* a-InGaZnO4 (cooling rate 3 K/ps), O atom (bonded to 1 In and 2 Ga; 3.05 Å from the defect) at an O vacancy holding one H (charge -1; as H on metal; the missing O was bonded to 1 In, 1 Ga and 1 Zn; nearest metals In at 1.7 Å, Ga at 1.8 Å, Zn at 2.1 Å, Zn at 2.8 Å and Ga at 3.1 Å): r²SCAN (remark: not checked against measurements; a learned potential made the glass; metals trap two of the electrons, and in HSE06 such forms are almost never as stable as charge +1; without the cell's charged background, about 0.2 eV higher per unit of positive charge; with the core hole its sign may differ) initial-state O 1s binding-energy shift (relative to its element's mean in the defect-free film) 0.24 eV, initial-state O 1s binding-energy shift (relative to the same atom without the defect) -0.01 eV